{"formula": "NbV2Mn3Al6", "sg": "Imm2, #44", "xc": "LDA", "energy of mixing from VMnAl2 and NbMnAl2 in the F-43m structure [meV/atom]": 5.232}